At the r2SCAN+rVV10 level, the reaction Ta-O + H2O → Ta-OH + H-O of one molecule with one Ta-O bond in vitreous Ta2O5 (one 1.81 Å bond taken as typical, in a 141° Ta–O–Ta linkage with 5 O on the attacked Ta and 2 Ta on the leaving-group O, once the product has formed) (remark: a learned potential made the glass; the attacked bond doesn't fully break) shows an atoms-in-molecules (AIM) charge on the Ta undergoing attack of 2.99 e, a Bader charge on the leaving O atom of -1.25 e, a QTAIM charge of the molecule's O atom of -1.24 e and a Bader effective charge of the H atom that undergoes transfer of 0.65 e.
According to r2SCAN on HSE06 geometries, the C interstitial (C_i) in beta-silicon nitride [P63/m, hexagonal] (charge +3, spin 1/2, about Cs symmetry, nucleus: C with 3 N at 1.41 to 1.43 Å and 2 Si at 2.18 Å, part of the defect and with the most spin) has a N↑ − N↓ in the atom's Voronoi cell of 0.553 electrons.
At the r2SCAN-D4/SMD//B3LYP-D4 level, the aqueous cleavage of the Si-O bond of Si(CH2NH2)(OH)2-OSiH3 (a cluster model of a low-k film or a silane's monolayer) by HF (explicit solvation by 3 further H2O, 1 mol dm⁻³ etchant, by an associative mechanism) (remark: this method missed its lab check) shows a Δ‡G at 25 °C (greatest increase from the reactants or any preceding local minimum) of 48.2 kJ mol⁻¹ and a log10 of the per-bond transition state theory rate in s⁻¹ at 25 °C in 1 M etchant of 4.4.
At the LAK on r2SCAN geometries level, a Ga atom (neighbours O at 1.83, 1.86, 1.88 and 1.95 Å; nearest metal Ga at 2.96 Å; 2.15 Å from the defect) at an O vacancy (charge +2; the missing O was bonded to 1 In, 2 Ga and 1 Zn; nearest metals Ga at 2.1 Å, In at 2.2 Å, Ga at 2.3 Å, Zn at 2.4 Å and Ga at 3.6 Å) in a-InGaZnO4 (cooling rate 270 K/ps) (remark: such values missed their lab check; a learned potential made the glass) shows a ⁷¹Ga quadrupole coupling C_Q (eQV_zz/h) of 47.6 MHz and a quadrupolar asymmetry parameter ηQ of 0.30.
According to rev-vdW-DF2, an adsorbed NH3 layer on Mo–N-terminated β-phase Mo2N(001) (surface cell area 1.08 nm²) (remark: at best metastable in rev-vdW-DF2) has a φ (coverage 9.3 nm⁻²) of 2.48 eV and a mean net charge per adsorbate from Bader analysis, coverage 9.3 per nm² of -0.12 e.
According to r2SCAN+rVV10//rev-vdW-DF2, the elementary step CH3CHCH2* + * → CH3CHCH* + H* on Ir(111) (remark: not checked against measurements) has an energy change of the surface reaction, each species adsorbed on its own of -0.30 eV.
According to transition-state theory on RPBE//r2SCAN+rVV10, the etch step (*Si)2(*SiH)CH + HCl(g) → (*Si)2CH2 + *SiHCl (HCl breaking the C-Si dimer bond; C in place of the reacting Si atom) on dimerized Si(100)-(2×1) with one terminal Si-H bond per dimer atom (1.18 nm² surface cell) (remark: r2SCAN+rVV10 missed its lab check on barriers) has a log base 10 of the number of barrier crossings per second per open site from the gas at 25 °C and 1 Torr of -28.0, a log base 10 of the number of barrier crossings per second per open site from the gas at 250 °C and 1 Torr of -14.6 and a log base 10 of the number of barrier crossings per second per open site from the gas at 600 °C and 1 Torr of -7.4.
According to ωB97M-V/SMD//B3LYP-D4 with no outer waters, the aqueous equilibrium [Ru(H2O)6]³⁺ + C7H5O2⁻ ⇌ [Ru(C7H5O2)(H2O)5]²⁺ + H2O (ligand, in any protonation state: benzoate) (remark: this method missed its lab check; the method's mean absolute error on like measurements is 8.1 log units) has a log K for binding at 25 °C of 15.7 and a ΔG°_rxn(25 °C) of -89.4 kJ mol⁻¹.